| compound | symmetry | case | theory | remark | result |
|---|---|---|---|---|---|
| cubic AlNi4Ti | F-43m, #216 | -0.8% biaxial strain in the (001) plane | MEAM (force field) | - | elastic strain energy 1.110 meV per atom; mean in-plane normal stress in the tension-positive convention -1.834 GPa |
| tetragonal Ti2PbSrO6 | P4/mmm, #123 | -1.2% biaxial strain in the (001) plane | PBE | - | elastic strain energy 3.762 meV per atom; mean in-plane normal stress in the tension-positive convention -4.163 GPa |
| orthorhombic ordered PtGe0.5Si0.5 | Pmc21, #26 | -2% biaxial strain in the (001) plane | PET-OMat-S (machine-learned potential) | - | elastic strain energy 6.825 meV per atom; mean in-plane normal stress in the tension-positive convention -3.563 GPa |
| monoclinic Al2Ga3InN6 | Cm, #8 | +3% biaxial strain in the (010) plane | PET-OMat-S (machine-learned potential) | - | elastic strain energy 22.83 meV per atom; mean in-plane normal stress in the tension-positive convention 9.882 GPa |
| orthorhombic ordered Ta0.5Nb1.5AsBi | Pmm2, #25 | +3% uniaxial strain along [001] | PBEsol | - | elastic strain energy 6.642 meV per atom; σ_uniaxial (tensile > 0) 3.454 GPa |
| Mo3WS8 | Imm2 | -1% biaxial strain in the (010) plane | rev-vdW-DF2 | - | elastic strain energy 3.366 meV per atom; mean in-plane normal stress in the tension-positive convention -2.867 GPa |
| monoclinic ordered PtCoGe0.5Si1.5 | Pm, #6 | -2.4% biaxial strain in the (001) plane | PBEsol | doubtful | elastic strain energy 17.42 meV per atom |
| Al3P2As | Imm2 | +2% uniaxial strain along [001], other dimensions held | AM05 | - | elastic strain energy 3.148 meV per atom; σ_uniaxial (tensile > 0) 2.361 GPa |
| trigonal GaInNAs | P3m1, #156 | +3.6% uniaxial strain along [1-100] | PBE | doubtful: it includes the strain energy of another functional's geometry | elastic strain energy -1.954 meV per atom |
| monoclinic BiS2 | C2/m, #12 | -1% biaxial strain in the (001) plane | PBE+D3 | - | elastic strain energy 1.787 meV per atom; mean in-plane normal stress in the tension-positive convention -1.178 GPa |
| MgZnO2 | Cm | -2.4% uniaxial strain along [010] | r²SCAN | - | elastic strain energy 2.931 meV per atom; σ_uniaxial (tensile > 0) -3.266 GPa |
| trigonal Al2NP | P3m1, #156 | +1.2% biaxial strain in the (0001) plane | PBEsol | - | elastic strain energy 3.054 meV per atom; mean in-plane normal stress in the tension-positive convention 2.718 GPa |